Simulation summary

chlorinated monoclinic HfO2(-111), with 2.3 terminal Cl and 6.9 bridging Cl per nm², recoil ejection of Cl from the surface, PKA: outermost Cl with 1 Cl–Hf bond to the surface, direction: outward normal, cell: 1.31 nm², temperature: 0 K | r²SCAN molecular dynamics (remark: not checked against measurements) | estimated outward kinetic energy of the ejected Cl atom after a recoil of 5.472 eV: 0.26 eV | estimated outward kinetic energy of the ejected Cl atom after a recoil of 7.688 eV: 2.38 eV
2-atom Ru cluster on the β-Si3N4(10-10) surface with NH2 and NH groups at 4.5 and 4.5 per nm², respectively, most favorable adsorption geometry found, cluster unreacted with the surface | HSE06+D3(BJ)//r²SCAN+rVV10 (remark: the same calculation in r2SCAN+rVV10 missed its lab check; may include a change of the surface itself) | Eb = (E_slab + n E_atom − E_cluster/slab)/n: 2.30 eV
Ru(Me-amd)2(CO)2 adsorbed on Ru/Si-terminated CsCl-type RuSi(110), Me-amd: N,N'-dimethylacetamidinate | r²SCAN+rVV10//rev-vdW-DF2 (remark: the same calculation in rev-vdW-DF2 missed its lab check on binding energies) | Gibbs adsorption energy within the harmonic approximation at 200 °C and 10 Pa: 0.36 eV | Gibbs adsorption energy within the harmonic approximation at 300 °C and 10 Pa: 0.69 eV | Gibbs adsorption energy within the harmonic approximation at 400 °C and 10 Pa: 1.01 eV
Al(N(CH3)2)2(C5H7O2)* → Al(N(CH3)2)2* + C5H7O2* on RhAl(110) (Al/Rh termination, C5H7O2 = acetylacetonate), acac: acetylacetonate | rev-vdW-DF2 (remark: this method missed its lab check; the saddle has no imaginary mode on a rigid slab; the barrier may be too low, as DFT didn't follow the whole path; a much lower path may exist) | intrinsic activation energy of the surface step, from the adsorbed reactant: 1.36 eV | transition-state level on the energy profile, with the gas-phase reactant as zero: -0.93 eV